DFT results

According to WC, triclinic Cu4Zn2Sn2CSe7 (P1, triclinic) (closely spaced dopants) (remark: doubtful: it includes the strain energy of another functional's geometry) has a pair interaction energy (negative = attractive) of 0.083 eV.
At the PBEsol level, monoclinic Hg2B23P10As10Sb5 (C2, monoclinic) (well-separated dopants) (remark: doubtful: the reference from which the result counts may be unsound) shows a pair interaction energy (negative = attractive) of -0.606 eV.